Simulation summary

Crystal & Space group & Functional & Remark & Result & experiment \\
\hline
alpha-quartz GeO2 & P3121 & HSE & - & calculated minimum vertical gap between the valence and conduction bands 5.53 eV & band gap = 6.6 eV (hexagonal, quartz type) \\
RbGd2CuSe4 & Cmcm & r²SCAN with the gap of HSE06, with independent particles & - & k$_{film}$(365 nm) 0.55; Re(ñ) of the film at 365 nm 3.20 & - \\
ordered Hf$_{0.25}$Ti$_{0.75}$ & P6$_{3}$/mmc & r²SCAN, from the Fermi surface & - & average Drude plasma frequency 3.60 eV & - \\
Cd2GeSiAs4 & I-4 & r²SCAN & - & net spin moment 0.00 Bohr magnetons per atom & - \\
zinc-blende Ge$_{0.5}$Si$_{0.5}$ (111) surface & F$\bar{4}$3m & r²SCAN+rVV10 & may be polar & surface energy σ 1.73 J/m^2 & - \\
Hf$_{4}$Ni$_{3}$Rh & Pmm2 & r²SCAN & - & degree of current spin polarization (negative when minority-spin dominated) 0.00 %; minimum plasma energy ħω_p over all directions 3.34 eV; maximum directional plasma frequency ω$_{p}$,max 3.56 eV; ρλ 14.8 10⁻¹⁶ Ω m²; ρ × λ (best axis) 14.4 10⁻¹⁶ Ω m²; (ρλ)_max (worst axis) 15.5 10⁻¹⁶ Ω m² & - \\
ordered Ba$_{0.25}$Sr$_{0.75}$O & Pm$\bar{3}$m & DD-r²SCANH with spin-orbit coupling & - & calculated E$_{g}$ 5.03 eV & - \\
ordered In$_{0.5}$Ga$_{0.5}$O & R$\bar{3}$m & HSE & - & enthalpy of formation -1.49 eV/atom & - \\